First-principles data

Within r2SCAN+rVV10, the band of the antisymmetric O-C stretch of CH bonded to two O (one mode per cell) at the reacting site after the step O-HfCl3* + HCOOH → O-HfCl2(O2CH)* + HCl (earlier: HfCl4 binds at O-H and loses Cl as HCl) on α-cristobalite SiO2(101) with a single-silanol density of 4.9 nm⁻² (1.6 nm² cell) (remark: the product may have lower forms) is found to have an average bond length for the stretching mode of 1.255 Å and a bond-projected interatomic force constant in Cartesian coordinates of 50.2 eV/Å².